With r²SCAN, we obtain for CsKMgPb [Ama2] a density of 3.728 g/cm³, a nearest-neighbor distance averaged over all atoms of 3.390 Å, an a-axis length of 6.789 Å, a unit-cell parameter b of 9.054 Å, a c lattice constant of 11.70 Å and a minimum nearest-neighbour distance for Pb of 2.831 Å.

Calculations on monoclinic calcium lutetium ruthenium oxide (Ca<sub>2</sub>LuRuO<sub>6</sub>) [C2/m] with HSE06 yield a density of 5.941 g/cm³, a nearest-neighbor distance averaged over all atoms of 2.044 Å, an a-axis length of 9.614 Å, a unit-cell parameter b of 5.660 Å, a c lattice constant of 5.626 Å and a β (conventional cell) of 124.3 degrees.